First-principles data

## Sn<sub>2</sub>GeSe<sub>6</sub> (space group C2/m), two-dimensional structure, 2 layers thick
r²SCAN results
electron affinity: 5.5 eV